First-principles data

Within PET-MAD-S 1.6 (machine-learned potential), Cd$_2$Mg$_2$S$_3$Te (space group Pm) is found to have a Hill shear modulus of 16.54 GPa, a VRH Young's modulus of 44.84 GPa, a highest phonon frequency at q = 0 for the cell used in the calculation of 363.2 cm⁻¹, a ν$_H$ of 0.356, a polycrystalline longitudinal sound velocity of 4.342 km/s and an aggregate shear-wave velocity V$_S$ of 2.055 km/s.

In$_6$Al$_5$GaP$_{10}$As$_2$ (space group P1) was studied in PET-OMAD-S (machine-learned potential), where its Hill shear modulus equals 33.72 GPa, its VRH Young's modulus equals 87.24 GPa, its highest phonon frequency at q = 0 for the cell used in the calculation equals 425.3 cm⁻¹, its mixing energy relative to In$_3$Ga$_3$P$_5$As and In$_3$Al$_3$P$_5$As in the Cm structure equals 0.809 meV/atom, its ν$_H$ equals 0.294 and its estimated Vickers hardness (empirical correlation) equals 5.091 GPa.

Mg6CdHgF16 (space group C2/m) was studied in SevenNet-l3i5 (machine-learned potential), where its Hill shear modulus equals 35.35 GPa, its VRH Young's modulus equals 92.45 GPa, its highest phonon frequency at q = 0 for the cell used in the calculation equals 516.5 cm⁻¹, its mixing energy relative to Mg$_3$CdF$_8$ and Mg$_3$HgF$_8$ in the P2/m structure equals 0.511 meV/atom, its ν$_H$ equals 0.308 and its polycrystalline longitudinal sound velocity equals 5.513 km/s.

Hg2Mg5ZnS4Se4 (space group Imm2) was studied in MACE-MPA-0 (machine-learned potential), where its Hill shear modulus equals 16.98 GPa, its VRH Young's modulus equals 45.61 GPa, its highest phonon frequency at q = 0 for the cell used in the calculation equals 310.7 cm⁻¹ and its mixing energy relative to HgZn$_3$S$_2$Se$_2$ and HgMg$_3$S$_2$Se$_2$ in the Amm2 structure equals 7.263 meV/atom.

Cd$_2$Zn$_4$Se$_3$Te$_3$ (space group P3m1) was studied in MACE-MPA-0 (machine-learned potential), where its Hill shear modulus equals 18.15 GPa, its VRH Young's modulus equals 48.00 GPa, its elastic stiffness constant C$_{11}$ equals 70.63 GPa, its elastic stiffness constant C$_{12}$ equals 36.15 GPa, its elastic stiffness constant C$_{13}$ equals 26.50 GPa and its elastic stiffness constant C$_{33}$ equals 85.37 GPa.

La4MnFe3Si4 (space group I-42m) was studied in PET-OMat-S (machine-learned potential), where its Hill shear modulus equals 35.52 GPa, its VRH Young's modulus equals 90.07 GPa, its highest phonon frequency at q = 0 for the cell used in the calculation equals 379.5 cm⁻¹ and its mixing energy relative to LaFeSi and LaMnSi in the P4/nmm structure equals 9.179 meV/atom.

Within PET-MAD-S 1.6+D3(BJ) (machine-learned potential), zinc-blende CdTe is found to have a Hill shear modulus of 10.67 GPa, a VRH Young's modulus of 29.38 GPa, an elastic stiffness constant C$_{11}$ of 47.40 GPa, an elastic stiffness constant C$_{12}$ of 36.00 GPa, an elastic stiffness constant C$_{44}$ of 16.22 GPa and a ν$_H$ of 0.377. Experiment gives CdTe (F-43m) a shear modulus of 13.9 GPa (polycrystal), a Young's modulus of 36.52 GPa (cubic), a C11 of 53.3 GPa (single crystal, 293 K, ultrasonic), a C12 of 36.8 GPa (298 K), a C44 of 19.9 GPa (cubic, single crystal) and a Poisson's ratio of 0.4.

SrCaTi$_2$O$_6$ (space group Fm-3m) was studied in GGA-PBE, where its Hill shear modulus equals 107.9 GPa and its VRH Young's modulus equals 267.6 GPa.

NaLiCl$_2$ (space group P4/mmm) was studied in PET-OMat-S (machine-learned potential), where its Hill shear modulus equals 16.76 GPa, its VRH Young's modulus equals 41.76 GPa, its mixing energy relative to LiCl and NaCl in the Fm-3m structure equals 37.56 meV/atom, its ν$_H$ equals 0.245, its polycrystalline longitudinal sound velocity equals 4.921 km/s and its aggregate shear-wave velocity V$_S$ equals 2.858 km/s.

SnGeSi$_4$O$_{12}$ (space group C2) was studied in rigid-ion Morse (force field), where its Hill shear modulus equals 23.54 GPa, its VRH Young's modulus equals 55.98 GPa, its highest phonon frequency at q = 0 for the cell used in the calculation equals 1039 cm⁻¹, its mixing energy relative to GeSi$_2$O$_6$ and SnSi$_2$O$_6$ in the C2 structure equals 6.654 meV/atom, its ν$_H$ equals 0.189 and its polycrystalline longitudinal sound velocity equals 4.378 km/s.

NaLi$_2$Cu$_3$Cl$_6$ (space group P31m) was studied in PET-OMat-S+D3(BJ) (machine-learned potential), where its Hill shear modulus equals 6.22 GPa, its VRH Young's modulus equals 17.73 GPa, its highest phonon frequency at q = 0 for the cell used in the calculation equals 415.7 cm⁻¹ and its mixing energy relative to LiCuCl$_2$ and NaCuCl$_2$ in the P3m1 structure equals -8.496 meV/atom.

zinc-blende AlAs was studied in GGA-PBE, where its Hill shear modulus equals 39.80 GPa, its VRH Young's modulus equals 99.75 GPa, its elastic stiffness constant C$_{11}$ equals 103.9 GPa, its elastic stiffness constant C$_{12}$ equals 49.04 GPa, its elastic stiffness constant C$_{44}$ equals 51.11 GPa and its highest phonon frequency at q = 0 for the cell used in the calculation equals 375.5 cm⁻¹. Experimentally, it has a shear modulus of 44 GPa, a Young's modulus of 116 GPa, a C11 of 119 GPa (zincblende, 298 K), a C12 of 57.2 GPa (zinc blende, 300 K) and a C44 of 57.2 GPa (zinc blende, 300 K).

In3GaN4 (space group P-43m) was studied in GGA-PBE (remark: doubtful), where its Hill shear modulus equals 59.26 GPa, its VRH Young's modulus equals 154.5 GPa, its ν$_H$ equals 0.304, its estimated Vickers hardness (empirical correlation) equals 8.949 GPa, its polycrystalline longitudinal sound velocity equals 5.671 km/s and its aggregate shear-wave velocity V$_S$ equals 3.011 km/s.

Within SevenNet-l3i5 (machine-learned potential), FePtNi$_2$ (space group Pmmm) is found to have a Hill shear modulus of 61.31 GPa, a VRH Young's modulus of 166.5 GPa, a ν$_H$ of 0.358, a polycrystalline longitudinal sound velocity of 4.734 km/s, an aggregate shear-wave velocity V$_S$ of 2.225 km/s and a θ$_D$ from elastic constants of 322.6 K.

3C-GeC was studied in MACE-MPA-0+D3(BJ) (machine-learned potential), where its Hill shear modulus equals 111.8 GPa, its VRH Young's modulus equals 277.7 GPa, its elastic stiffness constant C$_{11}$ equals 279.4 GPa, its elastic stiffness constant C$_{12}$ equals 129.3 GPa, its elastic stiffness constant C$_{44}$ equals 146.1 GPa and its ν$_H$ equals 0.242.

YSc$_4$AlInN$_7$ (space group Cm) was studied in SevenNet-0 (machine-learned potential), where its Hill shear modulus equals 100.0 GPa, its VRH Young's modulus equals 255.7 GPa, its highest phonon frequency at q = 0 for the cell used in the calculation equals 654.7 cm⁻¹, its mixing energy relative to YSc$_4$In$_2$N$_7$ and YSc$_4$Al$_2$N$_7$ in the Cm structure equals 2.390 meV/atom, its ν$_H$ equals 0.279 and its polycrystalline longitudinal sound velocity equals 7.967 km/s.

In6Te2SeS3 (space group Cm) was studied in PBE+D3(BJ), where its Hill shear modulus equals 13.86 GPa, its VRH Young's modulus equals 35.45 GPa, its highest phonon frequency at q = 0 for the cell used in the calculation equals 257.3 cm⁻¹, its mixing energy relative to In$_2$SeS and In$_2$TeS in the R3m structure equals -0.971 meV/atom and its ν$_H$ equals 0.279.

Bi$_4$AsTe$_4$Br (space group C2/m) was studied in PET-OMat-S+D3(BJ) (machine-learned potential), where its Hill shear modulus equals 17.71 GPa and its VRH Young's modulus equals 46.45 GPa.

CdHg3Te4 (space group P-43m) was studied in Stillinger-Weber (force field), where its Hill shear modulus equals 15.72 GPa, its VRH Young's modulus equals 41.96 GPa, its mixing energy relative to CdTe and HgTe in the F-43m structure equals 0.013 meV/atom, its ν$_H$ equals 0.335, its polycrystalline longitudinal sound velocity equals 2.901 km/s and its aggregate shear-wave velocity V$_S$ equals 1.445 km/s.

Within PET-MAD-S 1.6+D3(BJ) (machine-learned potential), Sb$_4$SeS$_3$I$_4$ (space group Pm) is found to have a Hill shear modulus of 11.28 GPa, a VRH Young's modulus of 28.72 GPa, a highest phonon frequency at q = 0 for the cell used in the calculation of 320.0 cm⁻¹, a mixing energy relative to SbSeI and SbSI in the Pnma structure of 1.941 meV/atom and a ν$_H$ of 0.273.

Within PET-OMat-S (machine-learned potential), CoPtNi (space group P2/m) is found to have a Hill shear modulus of 90.41 GPa, a VRH Young's modulus of 235.2 GPa, a ν$_H$ of 0.301, a polycrystalline longitudinal sound velocity of 4.811 km/s, an aggregate shear-wave velocity V$_S$ of 2.567 km/s and a θ$_D$ from elastic constants of 366.8 K.

Within PET-OMAD-S (machine-learned potential), MgZnSe$_2$ (space group P3m1) is found to have a Hill shear modulus of 17.71 GPa, a VRH Young's modulus of 47.81 GPa, an elastic stiffness constant C$_{11}$ of 78.49 GPa, an elastic stiffness constant C$_{12}$ of 43.62 GPa, an elastic stiffness constant C$_{13}$ of 35.54 GPa and an elastic stiffness constant C$_{33}$ of 92.76 GPa.

Within MACE-MPA-0 (machine-learned potential), Hf$_3$C$_2$N (space group I4/mmm) is found to have a Hill shear modulus of 203.9 GPa, a VRH Young's modulus of 497.4 GPa, an elastic stiffness constant C$_{11}$ of 565.5 GPa, an elastic stiffness constant C$_{12}$ of 174.9 GPa, an elastic stiffness constant C$_{13}$ of 148.8 GPa and an elastic stiffness constant C$_{33}$ of 588.5 GPa.

fcc Th was studied in r²SCAN (remark: doubtful), where its Hill shear modulus equals 43.37 GPa, its VRH Young's modulus equals 103.1 GPa, its elastic stiffness constant C$_{44}$ equals 63.19 GPa, its ν$_H$ equals 0.189, its polycrystalline longitudinal sound velocity equals 3.061 km/s and its aggregate shear-wave velocity V$_S$ equals 1.896 km/s. In the lab, it shows a shear modulus of 27.9 GPa (fcc), a Young's modulus of 80 GPa (293 K), a C44 of 45.5 GPa (single crystal, 298 K), a Poisson's ratio of 0.27 (α), a longitudinal speed of sound of 2.95 km/s and a transverse speed of sound of 1630 m/s (fcc).